r²SCAN gives the Sr-Rh-In-Bi compound Sr2Rh4InBi3 in P-4m2 a resistivity × MFP, worst axis of 27.9 ×10⁻¹⁶ Ω m².
r2SCAN+rVV10 predicts that Cs3Cd2SnCl9 (cesium cadmium tin chloride) in P-3m1 has a density-of-states mass of conduction electrons of 0.31 m_e, a Nc at room temperature of 4.3e+18 cm⁻³, an energy of the next conduction band above the lowest one of 1.76 eV, a hole effective mass of 0.78 m_e, a mdh* of 1.2 m_e and an effective density of states in the valence band at room temperature of 3.5e+19 cm⁻³.
r²SCAN gives the Ca-Ag-Ga compound Ca2AgGa3 in Cm a second-order elastic constant C44 of 39.9 GPa, a second-order elastic constant C55 of 31.5 GPa, a second-order elastic constant C66 of 44.3 GPa, a second-order elastic constant C15 of 3.9 GPa, a second-order elastic constant C25 of 6.2 GPa and a second-order elastic constant C35 of 4.0 GPa.
r²SCAN gives CaCoC (calcium cobalt carbide) in P2_1/c a real part of the dielectric function at 633 nm of 3.6 and a dielectric loss factor ε″ at 633 nm wavelength of 14.
r²SCAN gives Ca2Ni6GeC in R-3m an EFG tensor eigenvalue Vzz for C of 0.28 ×10²¹ V/m² and an asymmetry parameter η of the C EFG tensor of 0.00.
r2SCAN+rVV10 gives C11H9BrO4 in P2_1 an average QTAIM atomic volume of C of 9.0 Å^3, an average QTAIM atomic volume of H of 6.1 Å^3, an average QTAIM atomic volume of O of 15.4 Å^3 and an average QTAIM atomic volume of Br of 30.7 Å^3.
r²SCAN predicts that ordered VW0.5Mo0.5 in F-43m has a shear elastic modulus of 63.9 GPa, an elastic modulus (E) of 176 GPa, a Poisson's ratio σ of 0.38, a crystallographic density Dx of 10.9 g/cm3, a bulk modulus (K) of 245 GPa and a universal anisotropy index (5G_V/GR + KV/KR − 6) of 0.91.
r²SCAN predicts that YMn2S4 (yttrium manganese sulfide) in P-1 has an average volume per atom of 21.7 A^3/atom.
r²SCAN gives Ti6AlSb2 (titanium aluminum antimonide) in P-62m a L* (CIELAB colour) of 74, a CIE 1976 a* coordinate of 3, a colour coordinate b* of -3 and a CIELAB chroma C* of 5.
r2SCAN+rVV10 gives Tl2SrNpSe4 (thallium strontium neptunium selenide) in P2/m an energy separation to the next valence band of the same spin of 0.49 eV.
r2SCAN+rVV10 predicts that Y3GeTe2 in Immm (remark: metallic, and in good metals electrons carry most of the heat) has a Pugh's ductility index (B/G) of 1.59, a longitudinal wave velocity of 4.58 km/s, a S-wave velocity VS of 2.68 km/s, a vm of 2.97 km/s, a Debye characteristic temperature of 292 K and a minimum lattice thermal conductivity of 0.60 W/mK.
r²SCAN gives Tl4UO2(CO3)3 in C2/c a second-order elastic constant C44 of 9.2 GPa, a second-order elastic constant C55 of 9.3 GPa, a second-order elastic constant C66 of 7.6 GPa, a second-order elastic constant C15 of -1.4 GPa, a second-order elastic constant C25 of -5.0 GPa and a second-order elastic constant C35 of -2.6 GPa.
r²SCAN predicts that ordered LaIn0.5Ga1.5 in Fmmm has an average net Bader charge per La atom of 1.46 e, an average net Bader charge per In atom of -0.75 e and an average net Bader charge per Ga atom of -0.73 e.
r²SCAN predicts that Ta2Pd in P4/nmm has a second-order elastic constant C11 of 277 GPa, a second-order elastic constant C12 of 190 GPa, a second-order elastic constant C13 of 173 GPa, a second-order elastic constant C33 of 269 GPa, a second-order elastic constant C44 of 90.1 GPa and a second-order elastic constant C66 of 103 GPa.
r²SCAN gives the Ti-V-W compound TiV14W in Cmmm an average net Bader charge per Ti atom of 0.92 e, an average net Bader charge per V atom of 0.05 e and an average net Bader charge per W atom of -1.60 e.
r²SCAN gives CaLaPd2Pt6B2 in P6/mmm a Pt 5d electron count per atom (filled states) of 8.9, an occupied Pt 5d band center relative to the Fermi level of -3.72 eV, a B 2p electron count per atom (filled states) of 2.5 and an occupied B 2p band center relative to the Fermi level of -5.43 eV.